DFT results

Formula  Symmetry  Case  Theory  Remark  Result
cubic InP  F-43m  inclusion of four hexagonally stacked layers on (111), upper and lower faces combined  r2SCAN  -  expansion normal to the fault plane 0.036 Å; −eΔφ across the fault, going toward the cation face (φ = electrostatic potential) 0.061 eV
gas-phase reaction [AlMeCl2]2 → 2 AlMeCl2  -  -  CCSD(T)//PBE0-D3(BJ)  -  dissociation enthalpy at 298 K 125.5 kJ/mol
gas-phase dissociative electron attachment e⁻ + Cu(acac)(CO) → Cu(acac)⁻ + CO  -  acac: acetylacetonato  PBE0-D3(BJ)//ωB97X-D3(BJ)  not checked against measurements  thermochemical threshold at 0 K 1.23 eV
an isolated pair of neutral Ge and Kr atoms  -  lowest electronic state found, head-on collision, by centre-of-mass energy  scalar-relativistic CCSD(T)  not checked against measurements  distance of closest approach at 1 eV 2.291 Å; distance of closest approach at 3 eV 2.010 Å; distance of closest approach at 10 eV 1.688 Å; distance of closest approach at 30 eV 1.397 Å; distance of closest approach at 100 eV 1.083 Å; distance of closest approach at 300 eV 0.827 Å
gas-phase reaction ZrF4(OH2) → ZrF4 + H2O  -  -  CCSD(T)//PBE0-D3(BJ)  not checked against measurements  enthalpy of bond dissociation at 298 K 69.8 kJ/mol
amorphous oxide with a metal composition of In:Ga:Zn = 4:2:3  -  O atom (bonded to 2 In and 1 Zn; 2.93 Å from the defect) at an O vacancy holding two H (charge +2; as one H on metal and a hydroxyl; the missing O was bonded to 4 In; nearest metals In at 2.1 Å, In at 2.3 Å, In at 2.6 Å, In at 2.6 Å and In at 3.3 Å)  r2SCAN  such values missed their lab check; a learned potential made the glass  ¹⁷O quadrupole coupling C_Q (eQV_zz/h) 5.49 MHz; quadrupole asymmetry parameter η 0.29
monoclinic ZrO2(-111), hydroxylated (4.5 bridging OH per nm²)  -  reaction [C5H7O2]* + Ru(tmm)(CO)3 → [C5H7O2]Ru(tmm)(CO)2* + CO (Ru(tmm)(CO)3 = tricarbonyl(trimethylenemethane)ruthenium) at a full inhibitor layer of acetylacetone (enol) (bound by Hacac + OH* → C5H7O2* + H2O; 3.0 per nm²), less one molecule per cell,, 10 Pa gas pressure, 1.33 nm² cell  transition-state theory on rev-vdW-DF2//r²SCAN+rVV10  not checked against measurements; from a constrained structure, not a true saddle; the reference layer relaxed to a lower form; with estimated vibrations  log10 of net reaction events per site per second at 150 °C, disregarding competing reactions -24.3; log10 of net reaction events per site per second at 250 °C, disregarding competing reactions -19.7; log10 of net reaction events per site per second at 350 °C, disregarding competing reactions -16.6
diffusion of the Al vacancy in bulk IrAl  -  -  RPBE  the same calculation in r2SCAN missed its lab check  migration energy 2.22 eV
Si-site-doped SiGe (F-43m) with 3.7×10²⁰ B atoms per cm³ (1.56% of that sublattice)  -  neutral dopants arranged periodically in an ordered alloy, fixed undoped r2SCAN cell, without spin-orbit interaction  LAK on r²SCAN geometries  not checked against measurements  depth of the Fermi level below the VBM (pristine host, same hole density, compensating jellium) 0.187 eV
gas-phase reaction GeMe3(hfac) → GeMe3 + hfac  -  hfac: hexafluoroacetylacetonato  CCSD(T)//PBE0-D3(BJ)  not checked against measurements  enthalpy of bond dissociation at 298 K 373.3 kJ/mol
[1-10] asymmetric tilt Σ3 (771)/(113) GB of C (diamond structure)  -  -  PBEsol  not checked against measurements; a lower structure may exist; may depend on the cell's size  work of separation (W_sep) 8.71 J/m²
gaseous NH2I⁺  -  doublet, cation of: iodoamine  ωB97X-D3(BJ)  -  harmonic vibrational frequency of mode 1 of 6 (ascending order) 464 1/cm; harmonic vibrational frequency of mode 2 of 6 (ascending order) 757 1/cm; harmonic vibrational frequency of mode 3 of 6 (ascending order) 936 1/cm; harmonic vibrational frequency of mode 4 of 6 (ascending order) 1569 1/cm; harmonic vibrational frequency of mode 5 of 6 (ascending order) 3514 1/cm; harmonic vibrational frequency of mode 6 of 6 (ascending order) 3648 1/cm
hexagonal Li2CuAs  P6_3/mmc  crystal structure from r2SCAN  r²SCAN with spin–orbit coupling  -  mean Fermi velocity v_F 5.70 ×10⁵ m/s
an isolated pair of neutral Ti and Tl atoms  -  lowest electronic state found, relative to the separate atoms  scalar-relativistic ωB97M-V  not checked against measurements  energy relative to the separated atoms at R = 0.3 Å 9987.6 eV; energy relative to the separated atoms at R = 0.35 Å 6688.6 eV; energy relative to the separated atoms at R = 0.4 Å 4585.0 eV; energy relative to the separated atoms at R = 0.45 Å 3237.7 eV; energy relative to the separated atoms at R = 0.5 Å 2355.9 eV; energy relative to the separated atoms at R = 0.6 Å 1318.6 eV
gas-phase reaction BPh3 → BPh2 + Ph  -  -  ωB97M(2)//PBE0-D3(BJ)  not checked against measurements  enthalpy of bond dissociation at 298 K 500.0 kJ/mol
pair of neutral Cl and Sb atoms in vacuum  -  lowest state found, classical two-body scattering using the repulsive portion of V(R), COM collision energy  scalar-relativistic LDA  not checked against measurements  MTCS at 100 eV 4.41 Å²; MTCS at 300 eV 2.62 Å²; MTCS at 1000 eV 1.36 Å²; MTCS at 3000 eV 0.657 Å²
dissociative electron attachment to gas-phase B(NH2)3 forming NH2⁻ and B(NH2)2  -  -  CCSD(T)//ωB97X-D3(BJ)  not checked against measurements  thermochemical threshold at 0 K 4.61 eV
gas-phase reaction ZrCl3(NSi2H6) → ZrCl3 + NSi2H6  -  NSi2H6: disilylamido  r²SCAN-D4//PBE0-D3(BJ)  not checked against measurements  enthalpy of bond dissociation at 298 K 432.4 kJ/mol
reaction MoH* + H* → Mo* + H2* on Mo/N-terminated β-Mo2N(001)  -  -  RPBE//rev-vdW-DF2  this method puts whole depositions too far uphill  Δ_rE for separately adsorbed species 0.51 eV
bare (0001) surface of α-Al2O3  -  gain peak (mostly the C-H stretch of CH3 bonded to N; the 2nd highest in wavenumber of 3 such) in the infrared difference spectrum (after less before, reacting groups only, field normal to the surface, 20 cm-1 line width) of the step SiMe3(NMe2) → SiMe3* + NMe2*, slab model with a cell area of 1.4 nm²  r²SCAN+rVV10  not checked against measurements; the product may have lower forms  IR band strength gained per cell, quoted for a single line with the same peak height 100 km/mol
α-quartz SiO2  P3_221  Cu_Si, charge -2, spin 1/2, about C2 symmetry, nucleus: Cu with 4 O at 1.87 to 1.93 Å, part of the defect and with the most spin  HSE06  transition-metal guests' couplings missed their lab check; much of the isotropic part may be the PAW potential's error; the orbital term is left out, and may be large  ⁶³Cu A-tensor eigenvalue with the smallest absolute value -59.6 MHz; principal value of A(⁶³Cu) with the second-largest magnitude 205 MHz; largest-magnitude principal value of the ⁶³Cu hyperfine tensor -784 MHz; ⁶³Cu Fermi contact term due to core polarisation -252 MHz
gaseous NiCl2(cod)⁻  -  anion of: dichloro(1,5-cyclooctadiene)nickel  ωB97M-V//ωB97X-D3(BJ)  -  spin multiplicity of the ground state 2
trigonal La2PI2  P-3m1  crystal structure from r2SCAN  r²SCAN with spin–orbit coupling  without dispersion, so weakly bound layers or chains may lie too far apart  mean Fermi velocity v_F 5.20 ×10⁵ m/s
Cl_i in amorphous InGaZnO4 generated with a cooling rate of 3 K/ps  -  at a site where it rests at charge -1 as a chloride ion, with Cl bonded to Ga at 2.47 Å, In at 2.55 Å, Zn at 2.75 Å, Fermi level at the conduction band minimum, against ½Cl2  HSE06 (relaxed in HSE06)  a learned potential made the glass; not checked against measurements; one site in one model; includes a lasting rearrangement of the glass  formation energy in charge state -1 -0.67 eV
second transition state in the aqueous oxidation of the Si-Si bond of SiH2(OH)-Si(GeH3)3 (a cluster model of SiGe) by H2O2  -  3 further explicit waters, etchant at 1 mol/L, multistep oxidation; at this point: 2 H transfers  ωB97M-V/SMD//B3LYP-D4  -  Si-Si Wiberg bond order (bond to the leaving group) 0.88; IAO-derived charge of the silicon center 0.92 e; IAO charge on the leaving Si -0.11 e
pristine rhodium (111) substrate  -  surface Rh atom (bonded to 9 Rh, and to C of the adsorbate; 0.1 Å above the adsorbate-free surface's top heavy atom) beside intact adsorbed CF3, at a coverage of 1.01/nm²  RPBE ΔSCF on r²SCAN+rVV10 geometries  its lab check passed, but had no case like this  rhodium 3d5/2 electron binding energy below the Fermi level after calibration against a single experimental peak 307.21 eV; Rh 3d5/2 binding energy shift relative to the substrate peak -0.01 eV
wurtzite CoO(0001) with 5.7 bridging OH per nm² (a model of cobalt's native oxide)  -  reaction MoCl5 → MoCl4* + Cl* at a full inhibitor layer of acetic acid (bound by AcOH + OH* → C2H3O2* + H2O; 5.7 per nm²), 1.40 nm² cell  HSE06-D3(BJ)//r²SCAN+rVV10  not checked against measurements; a higher saddle may lie on the way; from a constrained structure, not a true saddle; its electronic state is in doubt; the adsorbed precursor is ionized, so this holds only at about one per cell; the constraint may raise the top  ΔE‡ (from the adsorbed state) 2.83 eV
clean Cu(111) vs. β-Si3N4(0001) bearing 6.0 OH/nm² and 6.0 NH/nm²  -  initial uptake of HfCl4 after the inhibitor bis(dimethylamino)dimethylsilane (100 Pa; a layer with a one-molecule gap in each cell wherever it stays), precursor pressure of 10 Pa  transition-state theory on rev-vdW-DF2//r²SCAN+rVV10 (no better than guessing on published processes)  this method missed its lab check on sticking probabilities; first steps on ideal surfaces, not a film's selectivity; the limits are for a further step that takes 1 s or no time; the slab has a lower form; this approach missed its lab check on selectivity; uptake on hydroxylated Si3N4 is rough  lower end of the estimated range of log10 of the Cu(111) versus hydroxylated Si3N4 uptake-rate ratio at 150 °C -8.8; lower end of the estimated range of log10 of the Cu(111) versus hydroxylated Si3N4 uptake-rate ratio at 250 °C -1.8; lower end of the estimated range of log10 of the Cu(111) versus hydroxylated Si3N4 uptake-rate ratio at 350 °C -3.3; upper-bound log₁₀ uptake-rate ratio, Cu(111)/hydroxylated Si3N4, at 150 °C 9.2; upper-bound log₁₀ uptake-rate ratio, Cu(111)/hydroxylated Si3N4, at 250 °C 8.4; upper-bound log₁₀ uptake-rate ratio, Cu(111)/hydroxylated Si3N4, at 350 °C 7.7
oxygen-deficient antipolar Pbca HfO2 with cation fractions of 6.25% La and 6.25% Sc compensated by vacancies at 3.12% of the oxygen positions  -  zero external stress, random alloy modelled by one Hf28La2Sc2O62 SQS  PBEsol  not checked against measurements  pseudocubic short-axis length 5.009 Å; intermediate axis length of the pseudocubic unit cell 5.098 Å; largest pseudocubic lattice parameter 5.239 Å
free-standing (110) slab of polar orthorhombic (Pca21) Hf0.5Zr0.5O2 with 8 cation layers  -  3 HCl adsorbed for every 37 Å² of each face, alternately stacked Hf and Zr planes, polar direction parallel to c  r²SCAN+rVV10  not checked against measurements  mean bond distance for surface chlorine with 1 nearest-neighbour cation 2.53 Å; ⟨q_Bader⟩ for surface Cl coordinated by 1 cation -0.66 e; average surface M–Cl_2c bond length 2.60 Å; Bader partial charge averaged over surface chlorine atoms bridging 2 cations -0.68 e; average surface M–O_3c bond length 2.08 Å; Bader partial charge averaged over surface oxygen atoms bridging 3 cations -1.30 e
a-In-Ga-O (cation ratio In:Ga = 1:5)  -  O atom (bonded to 2 Ga; to 3 Ga without the defect; 1.61 Å from the defect) at interstitial H (charge -1; as a hydroxyl; nearest metals Ga at 2.4 Å, Ga at 2.4 Å, In at 2.5 Å, In at 2.6 Å and Ga at 3.0 Å)  HSE06 on r²SCAN geometries  such values missed their lab check; a learned potential made the glass; metals trap two of the electrons, and in HSE06 such forms are almost never as stable as charge +1  ¹⁷O quadrupole coupling C_Q (eQV_zz/h) -4.71 MHz
2H-AlN  -  Si_Al, minimum-energy configuration at every charge state  r2SCAN  one charge would lose its carrier to a band; not checked against measurements  (+/-) charge transition level above the VBM 4.95 eV; pressure coefficient of the (+1/-1) transition level relative to the valence band maximum 20 meV/GPa; pressure coefficient of the energy separation from the (+1/-1) level up to the CBM 22 meV/GPa